Calculated properties

amorphous SiO$_{2}$ with 4.1 OH groups/nm², surface O atom (bonded to Si, and to C of the adsorbate; accepting an H bond from O; 0.9 Å below the adsorbate-free surface's top heavy atom) beside reacted HCHO (inserted into a surface Si-O bond), surface coverage 0.69 nm⁻² by r2SCAN+rVV10 (remark: one small patch, and a learned potential made the glass; the surface is metastable, as it has a lower form; other products may be lower) => d_O-Si 1.64 Å, length of the O-C bond to the adsorbed species 1.42 Å, H-bond distance as acceptor, measured to the H on the donor O 1.89 Å